Computed values

Crystal & Space group & System & Method & Remark & Result & experiment \\
\hline
Ca₃Cd₂O₅ & Immm, #71 & - & G0W0@r2SCAN & - & offset of the lowest direct bandgap above the fundamental bandgap in one-shot GW before excitonic corrections 0.19 eV & - \\
GdIn₁₃TeSe₂₀ & P1, #1 & - & r2SCAN+rVV10 & the magnetic order is undecided & maximum on-site magnetic moment 6.98 μB; magnetisation μ0M 0.09 T; energy by which FM order is favored over the best competing order 0.0 meV per magnetic atom & - \\
Y2IrAg & Fm-3m & - & r2SCAN & - & density ρ 9.23 g/cm^3; E_hull (compound itself excluded from the hull) 15 meV/atom; cohesive energy (E_coh) 5.19 eV per atom; DOS at the Fermi level 0.56 per eV per atom & - \\
NaLaTi2O6 & R3 & - & r2SCAN & - & magnetic moment 0.00 μB per atom & - \\
B2TeO6 & P-3 & - & r2SCAN & - & magnetic moment 0.00 μB per atom & - \\
SrBe₂N₂ & I4/mcm, #140 & - & r2SCAN & - & density ρ 3.75 g/cm^3; E_hull (compound itself excluded from the hull) -122 meV/atom; cohesive energy (E_coh) 5.02 eV per atom & - \\
Co₂GeSi & P2₁, #4 & - & derived from r2SCAN, and from the RPA on the lowest face (on RPBE's orbitals, with r2SCAN's relaxation) & - & product of shear modulus and interatomic spacing divided by the surface energy in the random phase approximation 13.8 & - \\
CsAlF4 & P4/mbm & - & r2SCAN+rVV10 & - & bulk elastic modulus 51 GPa & - \\
Lu2Hf2N & P-3m1 & - & r2SCAN & the magnetic order is undecided & maximum on-site magnetic moment 0.21 μB; magnetisation μ0M 0.12 T; magnitude of the spin polarisation P at the Fermi energy 13 %; energy by which FM order is favored over the best competing order 2 meV per magnetic atom & - \\
Rb₂GeCl₄ & Pnma, #62 & (001) surface & r2SCAN+rVV10 & - & ionization energy 5.30 eV & - \\
NaLi2Ti8Ga9 & P4/nmm & - & r2SCAN+rVV10 & - & formation energy per atom -0.46 eV per atom & - \\
Sr2FeTiO6 & R-3m & - & r2SCAN+U & - & maximum on-site magnetic moment 3.47 μB; magnetisation μ0M 0.40 T; magnitude of the spin polarisation P at the Fermi energy 17 %; energy by which FM order is favored over the best competing order 2 meV per magnetic atom & - \\
Cs5RbPtTe2 & Amm2 & - & r2SCAN+rVV10 & - & mean atomic volume 45.3 Å^3/atom & - \\
Sr3Hf2O7 & Cmc21 & - & r2SCAN (on a learned potential's structures, which DFT didn't relax again where its forces were small, with any size correction from that potential's own relaxations) & here with no correction for the supercell's size & migration energy Em of Cu_i along the easiest route 0.43 eV & - \\
La4Ni3Ir & Pm & - & r2SCAN & - & bulk elastic modulus 62 GPa & - \\
MgPtO₂(OH)₂ & P6₃/m, #176 & - & r2SCAN & - & modulus of elasticity in shear 31 GPa; E 78 GPa & - \\
LiZnBeAlS₄ & Pc, #7 & - & r2SCAN & - & DOS effective mass of electrons mde 0.33 m_0; hole DOS mass 1.51 m_0; minimum energy separation to the next conduction band for states near the CBM 0.40 eV; m*e along the lightest axis 0.22 m_0; heaviest principal electron mass 0.46 m_0; energy separation between the CBM and the opposite-spin conduction band edge 0.00 eV & - \\
GaOF & Pmmn, #59 & - & r2SCAN+rVV10 & - & formation energy per atom -2.44 eV per atom & - \\
LiSc₂Hf₄Hg₂B₁₂ & P3̄m1, #164 & (0001) surface & r2SCAN & - & specific surface energy 0.70 J m-2 & - \\
LiGaSe2 & Pna21 & - & an optimally tuned hybrid (PBE-based, with a spin-orbit correction) & - & theoretical smallest vertical gap minus fundamental gap at the optimally tuned hybrid level 0.00 eV & - \\
W3SeF16 & P-1 & - & r2SCAN+rVV10 & - & magnetic moment 0.00 μB per atom & - \\
Nb₂O₅ & Pmmn, #59 & - & r2SCAN & - & theoretical VBM–CBM gap 2.75 eV & Nb2O5 (phase not stated): band gap = 3.4 eV (n-type) \\
Sr₃MnFeO₆ & Cmcm, #63 & - & r2SCAN+U & - & bulk elastic modulus 124 GPa & - \\
PaCo2Si2 & I4/mmm & (105) surface & r2SCAN & - & specific surface energy 2.03 J m-2 & - \\